DFT results

We ran rVV10 on selenium-site carbon in 2H-WSe<sub>2</sub> (1 in every 16 substituted) and found that its calculated gap between the highest occupied and lowest unoccupied levels is 0.125 eV.

When cubic MnRhNiAl in No. 216 is calculated with GGA-PBEsol (remark: without LO-TO splitting), the top zone-centre optical mode is 312 cm-1.

We ran r²SCAN on gallium-site sodium in tetragonal Ga<sub>2</sub>Se<sub>2</sub>Te in No. 109 (1 in every 12 substituted) and found that its calculated maximum gap around the Fermi energy is 0.917 eV and its calculated gap between the highest occupied and lowest unoccupied levels is 0.917 eV.

We ran SG4 on the (100) surface of tetragonal LaRu<sub>2</sub>SiAs in No. 107 (8.4 Å thick layer) (remark: doubtful: it includes the strain energy of another functional's geometry) and found that its surface energy is 2.01 J/m^2.

When a neutral copper vacancy in tetragonal AgCu<sub>2</sub>Al<sub>2</sub> in No. 127 (calculated in a cell of 40 atoms) is calculated with vdW-DF2, the electronic density of states near the Fermi level (within about 0.4 eV) is 0.265 states/eV per atom.

When gallium-site silicon (8-fold site) in monoclinic Y<sub>3</sub>Ir<sub>2</sub>Ga<sub>9</sub> in No. 12 (1 in every 18 substituted) is calculated with GGA-PBEsol, the electronic density of states near the Fermi level (within about 0.4 eV) is 0.260 states/eV per atom.

We ran GGA-PBEsol on trigonal GaAl<sub>3</sub>As<sub>2</sub>Sb<sub>2</sub> in No. 156 and found that its average volume per atom is 25.9 Å^3/atom.

When a neutral molybdenum-on-lanthanum antisite in monoclinic La<sub>2</sub>MoO<sub>6</sub> in No. 14 (supercell size: 36 atoms, reference: pure elements) is calculated with r²SCAN, the formation enthalpy is 6.64 eV.